Computed values

Calculations on the Y(10-10)/1L WSe2 junction with r2SCAN+rVV10 (remark: the sheet didn't stay whole) yield a unrelaxed work of separation of 2.04 J/m², a spacing of 2.08 Å, a work function of the contact of 3.49 eV and a change of vacuum level on adding the sheet of 1.03 eV.
Calculations on F-43m HoAuSn(110) on F-43m GaAs(110) with r2SCAN+rVV10 with HSE06 band edges (remark: 4f levels left out) yield a valence offset (film less substrate) of 0.364 eV and a conduction offset (film less substrate) of -0.901 eV.
Calculations on rock-salt LiH(100) grown on TiO2(100) [P42/mnm], lattice match 3 with r2SCAN+rVV10 with HSE06 band edges yield a valence offset (film less substrate) of 1.67 eV and a conduction offset (film less substrate) of 2.25 eV.
With r2SCAN+rVV10 with HSE06 band edges, we obtain for the Ca(OH)2/SiH vdW heterojunction an electron barrier from the lower sheet into the upper of 1.69 eV.
Calculations on rhombohedral RbSmO2(10-14) grown on cubic GaAs(111)B with r2SCAN+rVV10 with HSE06 band edges (remark: 4f levels left out) yield a valence offset (film less substrate) of -2.19 eV and a conduction offset (film less substrate) of 1.39 eV.
Calculations on orthorhombic FeMo3Ta4 (Pmmm, no. 47) with DFT (r2SCAN) yield an energy of formation of -0.14 eV per atom.
With r2SCAN with HSE06 band edges, we obtain for the a-SiO2/NbZr interface (remark: a learned potential made the glass; doubtful) a hole barrier of 5.43 eV.
Calculations on trigonal Ge2Sb2Te5(0001) with a tetragonal Zr3GeO8(001) overlayer with r2SCAN+rVV10 yield a work of separation of 0.338 J/m² and a shortest distance across of 3.23 Å.
Calculations on a Pb(111)/polar orthorhombic hafnia-structured HfO2(110) stack with r2SCAN+rVV10 with HSE06 band edges yield an electron barrier of 2.62 eV.
Calculations on cubic InP(110) grown on half-Heusler LiAlGe(110) with r2SCAN+rVV10 with HSE06 band edges yield a valence offset (film less substrate) of -1.28 eV and a conduction offset (film less substrate) of -0.220 eV.
Calculations on hexagonal WN(0001) deposited on tetragonal CuGaSe2(103) with r2SCAN+rVV10 with HSE06 band edges (remark: this method failed a lab check: a barrier's change between two metals on one substrate) yield an electron barrier of 0.858 eV and a hole barrier of 0.506 eV.
With r2SCAN+rVV10 with HSE06 band edges, we obtain for P63/mmc Ti2AlC(0001) on Fd-3m ZnFe2O4(111) (remark: this method failed a lab check: a barrier's change between two metals on one substrate) an electron barrier of 0.856 eV and a hole barrier of 2.03 eV.
With DFT (r2SCAN), we obtain for monoclinic CaBaI4 (P2/c, no. 13) an electronic permittivity by r2SCAN of 3.64.
Calculations on cubic CdTe(110) with a cubic AuZn(110) overlayer with r2SCAN+rVV10 yield a shortest distance across of 2.72 Å and an interface dipole of 0.299 eV.
With r2SCAN+rVV10, we obtain for rhombohedral BaTiO3(11-20) with an antiperovskite Ti3AlN(110) overlayer (remark: this method failed a lab check: work of separation) a work of separation of 2.91 J/m².
Calculations on the (0001) surface of Sc2Fe3Si (P63/mmc) with DFT (r2SCAN) yield a work function of 3.40 eV.
With G0W0 with spin-orbit coupling, we obtain for monoclinic Bi2BaO4 (C2/m, no. 12) a calculated band gap of 4.32 eV.
Calculations on tetragonal Cu2ZnSnSe4(100) with a pyrite CoS2(100) overlayer with r2SCAN+rVV10 yield a shortest distance across of 2.33 Å and an interface dipole of 0.106 eV.
Calculations on monoclinic ZnWO4(010) with a hexagonal Ru(10-10) overlayer with r2SCAN+rVV10 (remark: this method failed a lab check: work of separation) yield a work of separation of 1.47 J/m².
Calculations on hexagonal K3P(0001) with a cubic K2Se(111) overlayer with r2SCAN+rVV10 yield a work of separation of 0.513 J/m², a shortest distance across of 3.15 Å and an interface dipole of 0.199 eV.
With r2SCAN+rVV10 with HSE06 band edges, we obtain for cubic Si(110) grown on rhombohedral LaAlO3(10-14) a valence offset (film less substrate) of 4.47 eV and a conduction offset (film less substrate) of 0.340 eV. Measurements on the interface of Si with LaAlO3 find a valence band offset of 3.2 eV (Si's edge is the higher, film, XPS). Measurements on the interface of Si with LaAlO3 (amorphous) find a conduction band offset of 1.8 eV (LaAlO3's edge is the higher, derived from valence band offset with 6.2 eV gap).
With r2SCAN+rVV10, we obtain for F-43m BeS(110) on P-4m2 InGaP2(100) [zincblende (110)] a work of separation of 0.275 J/m², a shortest distance across of 2.21 Å and an interface dipole of 0.0466 eV.
With r2SCAN+rVV10 with HSE06 band edges, we obtain for I41md TaAs(101) on I4/mmm La2O2Te(103), fit 2 (remark: this method failed a lab check: a barrier's change between two metals on one substrate) an electron barrier of 1.18 eV and a hole barrier of 1.44 eV.
Calculations on C2/m In2Ge2O7(110) on Fm-3m MgSe(100) with r2SCAN+rVV10 with HSE06 band edges yield a valence offset (film less substrate) of -3.03 eV and a conduction offset (film less substrate) of -1.68 eV.